Calculated properties

Within our DFT code (PBEsol), SiO2: α-quartz with 3 O added, in charge state −2, structure dc149e is found to have a total energy change from the initial state of -1.05 eV.
Within DD-RSH-CAM, with the vacuum from r²SCAN+rVV10, the (0001) surface of Bi2Hg5Si4F36 [P-3] is found to have a DD-RSH-CAM ionization potential of 14.39 eV and an EA (DD-RSH-CAM) of 6.52 eV.
Within PBEsol, tantalum ruthenium arsenide (TaRuAs) [Pnma] is found to have an atomic volume of 15.0 Å3/atom.
Within VASP (LDA), the Tl recoil in AlAs under −1% strain is found to have a displacement threshold energy of 12.3 eV, an E_f(FP) of 5.80 eV, an energy barrier to the displaced atom's return of 0.238 eV and a volume change due to lattice relaxation around the pair of -5.88 Å^3.
Within r²SCAN+D4, NbYN2Cl2 [I4mm] is found to have a net magnetic moment μ of 0.00 Bohr magnetons per atom.
Si: silicon with 1 C, 2 N and 1 H added, and 1 Si removed, in charge state +1, structure 55acca was studied in our DFT code (PBEsol), where its total energy change from the initial state equals -0.63 eV.
Within VASP (PBEsol), antimony-doped WSe2 with a dopant concentration of 10^18.5 cm⁻³, annealed at 475 °C after growth at 800 °C, an anion share of 1 and a hydrogen partial pressure of 10^−1.5 bar is found to have a log10 of the hole concentration in cm⁻³ of 18.19, an acceptor ionization energy E_A of 0.0789 eV, a log₁₀ of the solute saturation concentration in cm⁻³ of 10.70 and a supersaturation in energy terms of 1.68 eV.
Within r2SCAN, SrP2N4 [P21] is found to have an enthalpy of formation of -1.02 eV per atom.
titanium niobium tin silicide (TiNb4Sn2Si) [I4/mcm] was studied in PBEsol, where its net magnetic moment μ equals 0.00 Bohr magnetons per atom.
Within the study of doping limits (r²SCAN, against HSE06's band edges), Ba3Cu2H8 [R-3m] is found to have a Fermi-level limit for hole doping, measured upward from the top of the valence band of 1.42 eV, an n-type doping limit (E_CBM − E_F) of 0.81 eV and a higher of the two doping limits, each measured into the gap from its band edge of 1.42 eV.
copper silver sulfide (AgCuS) [Cmcm] was studied in r2SCAN, where its enthalpy of formation equals -0.18 eV per atom.
Within HSE06 with PBEsol spin-orbit shift, MoS2 with 20% WS2, doped with 10^20.26 cm⁻³ Nb, grown at 1100 °C with anion share 0.9 is found to have an acceptor ionization energy E_A of 0.169 eV.
RaBa3O4 [Pm-3m] was studied in r2SCAN, where its electronic contribution to the dielectric constant equals 3.89, its frequency of the lowest Γ-point optical mode equals 48 cm⁻¹ and its highest zone-centre phonon wavenumber with the longitudinal-optical (LO) correction equals 397 cm⁻¹.
marcasite iron disulphide [Pnnm] was studied in r²SCAN+rVV10, where its B_0 equals 161 GPa, its shear modulus μ equals 139 GPa and its Young modulus equals 324 GPa. When it is measured, the bulk modulus is 146.5 GPa (marcasite, 298 K, DAC XRD compression). When FeS2 (pyrite, Pa-3) is measured, the shear modulus is 125.8 GPa and the Young's modulus is 286.8 GPa (298 K, average value).
The (10-10) surface of calcium beryllium silicide (CaBeSi) [P63/mmc] was studied in r2SCAN, where its work function Φ equals 3.51 eV.
Within HSE06+D3, Sc16Pb4O19F18 [C2] is found to have an enthalpy of formation of -3.56 eV per atom.
Within r2SCAN, intermetallic NpAu2Sn [Fm-3m] is found to have an atomic volume of 22.2 Å3/atom.
LiKSiF6 [F-43m] was studied in r²SCAN+U, at the ground state's structure, where its estimated depth of the Eu²⁺ 5d level below the conduction band minimum equals 0.66 eV.
ordered Rb0.5K0.5I [Fm-3m] was studied in DD-RSH-CAM with spin-orbit coupling, where its calculated E_gap equals 5.83 eV.
Within r2SCAN, Si7P6S2 [Immm] is found to have an enthalpy of formation of -0.26 eV per atom.
Within r²SCAN+rVV10, intermetallic LuAcPt [P4/nmm] is found to have an enthalpy of formation of -0.94 eV per atom.
Pb2GeSiO6 [P-31c] was studied in r²SCAN+rVV10, where its enthalpy of formation equals -1.99 eV per atom.
lithium magnesium iodide (LiMgI3) [P-31m] was studied in HSE06, where its calculated E_gap equals 4.26 eV.
Within r2SCAN, the (101) surface of Ta2Be [I4/mcm] is found to have a surface energy γ of 3.05 J/m².